Simulation summary

O9Si4Sr (Ima2)
functional: hybrid DFT (HSE06)
theoretical least direct gap: 6.48 eV

Cs2SrCaI6 (P21/c)
functional: hybrid DFT (HSE06)
theoretical least direct gap: 5.11 eV

AlCuHgTe4Zn (I-4)
functional: r2SCAN+rVV10
theoretical least direct gap: 0.94 eV

Ag3Cl8KZn2 (P2_1/m)
functional: hybrid DFT (HSE06)
theoretical least direct gap: 3.89 eV

rock-salt BaPo
functional: hybrid DFT (HSE06)
theoretical least direct gap: 2.54 eV
theoretical band gap with spin-orbit coupling: 1.26 eV

F2GaH2N (Cc)
functional: hybrid DFT (HSE06)
theoretical least direct gap: 6.16 eV
theoretical band gap with spin-orbit coupling: 6.16 eV

BrCl4Cs3Tb2Te2 (Pmmn)
functional: hybrid DFT (HSE06)
remark: 4f levels left out
theoretical least direct gap: 2.69 eV

CSi (P3)
functional: hybrid DFT (HSE06)
theoretical least direct gap: 3.29 eV
expt.: CSi (cubic, F-43m): smallest direct gap = 6.0 eV (300 K)

Ba2Hf2O12Si3 (P2_13)
functional: hybrid DFT (HSE06)
theoretical least direct gap: 6.24 eV
theoretical band gap with spin-orbit coupling: 6.23 eV

Ag8Al6RhHfF32 (P-1)
functional: hybrid DFT (HSE06)
theoretical least direct gap: 2.94 eV

Ba5Cs2K2O7 (P-3m1)
functional: hybrid DFT (HSE06)
theoretical least direct gap: 2.79 eV
theoretical band gap with spin-orbit coupling: 2.42 eV

CuO4Se (P-1)
functional: r2SCAN+U+rVV10
theoretical least direct gap: 2.45 eV